First-principles data

Formula, Symmetry, System, Method, Remark, CBM effective mass [m0]
Pb4Cd2Se5Te, P-3m1, -, LDA, doubtful: the gap is so narrow that the bands may be inverted, 0.14
In3GaSeS3, Pm, -, r2SCAN, -, 0.41
Cu2TeI3Br3, P1, -, rVV10, -, 0.40
In2Ga3As4P, Cm, -, r2SCAN, -, 0.04
Cs2NaRhCl6 (cesium sodium rhodium chloride), P-3m1, -, r2SCAN+D3(BJ)+SOC, doubtful, 1.73
LiTiNO, Pmmn, -, r2SCAN, doubtful, 0.91
MgZnO2, R3m, +2% biaxial strain in the (0001) plane, PBEsol, -, 0.23
Cs2PbCl5Br, I4mm, -, LDA, -, 0.41
Zn3CdAt8, P-3m1, -, r2SCAN+D3(BJ), doubtful, 0.14
CoSnCl2F4, P-1, -, HSEsol, -, 0.50
InYTe2, R3m, -, r2SCAN, doubtful: the gap is so narrow that the bands may be inverted, 0.40
In2Al3Sb5, Imm2, -, PBEsol, -, 0.05
Cd6HgSe3Te4, R3m, -, TASK, -, 0.11
TlNbO4 (thallium niobium oxide), P2/c, -, PBEsol, -, 0.88
BaP2B2O7, R-3m, -, PBEsol, -, 1.09
Ag4TiS4 (silver titanium sulfide), I-42m, -, r2SCAN, -, 1.23